## Cl substituting on the Si sublattice at the symmetric Σ9 (221)[1-10] tilt grain boundary in C1 (fluorite) CoSi2, solute on the most highly compressed Si site, 1.27 nm² of boundary per solute atom
DFT-r2SCAN results
remark: not checked against measurements
segregation energy E_seg (zero: solute substituting in bulk CoSi2, negative: bound): -0.05 eV

## substitutional Cu on the Si site at the Si-terminated CoSi2(111)/N-terminated WC-type TaN(0001) coincidence interface, solute at the most open of the Si sites, 0.86 nm² of interface per solute, matching 7:12 surface unit cells, rotated 10.9°, TaN at -2.2% and -2.2% strain
DFT-r2SCAN results
remark: not checked against measurements; an idealized interface, with no sites tried inside the TaN; a lower structure may exist; the clean interface may be only metastable
segregation energy E_seg (zero: solute substituting in bulk CoSi2, negative: bound): -0.51 eV

## Mg substituting for Si at the coincidence interface of Si-terminated CoSi2(111) with two sheets of graphene, solute coverage of one atom per 1.10 nm², surface unit cells matched 3:7, relative rotation 10.9°, 0.1% and 0.1% strain on graphene
RPBE+D4 results
remark: not checked against measurements; an idealized interface, with no sites tried inside the graphene
segregation energy at the most stable site, relative to a substitutional site in bulk CoSi2 (negative = favorable segregation): -1.96 eV

## Cl substituting for Co at the coincidence interface of Si-terminated CoSi2(111) with bcc Ta(110), substitution at the most open Co site, coverage one solute per 1.22 nm², 5:8 surface-cell coincidence, twist 24.7°, Ta strained 0.5%/-1.5%
DFT-r2SCAN results
remark: not checked against measurements; an idealized interface, with no sites tried inside the Ta; the solute relaxes over 1 Å off that site
segregation energy E_seg (zero: solute substituting in bulk CoSi2, negative: bound): -0.69 eV

## Ta replacing Si at the coincidence-lattice interface between Si-terminated CoSi2(111) and β-Si3N4(0001), solute at the most open of the Si sites, 0.49 nm² of interface per solute, matching 4:1 surface unit cells, rotated 0°, Si3N4 at -1.2% and -1.2% strain
DFT-r2SCAN results
remark: not checked against measurements; an idealized interface, with no sites tried inside the Si3N4; depends on the coverage, as the cell is narrow
segregation energy E_seg (zero: solute substituting in bulk CoSi2, negative: bound): -0.01 eV

## Mn substituting for Si at the coincidence CoSi2–w-AlN interface (Si-terminated CoSi2(111), N-terminated AlN(000-1)), solute at the most open of the Si sites, 1.10 nm² of interface per solute, matching 9:13 surface unit cells, rotated 13.9°, AlN at 0.7% and 0.7% strain
DFT-r2SCAN results
remark: not checked against measurements; an idealized interface, with no sites tried inside the AlN
segregation energy E_seg (zero: solute substituting in bulk CoSi2, negative: bound): -0.47 eV

## S-for-Co substitution at the coincidence-site-lattice interface of CoSi2(111) (Si-terminated) and Ti(0001), one impurity atom per 0.86 nm², near-coincidence match of 7:12 surface cells, in-plane rotation 10.9°, misfit accommodated by straining the titanium -2.2% and -2.2%
DFT-r2SCAN results
remark: not checked against measurements; an idealized interface, with no sites tried inside the Ti; the partner has distorted; a lower, rearranged form isn't counted; may depend strongly on the coverage; the host has moments that may be an artifact; the interface was relaxed in a higher electronic state
segregation energy at the most stable site, relative to a substitutional site in bulk CoSi2 (negative = favorable segregation): 0.06 eV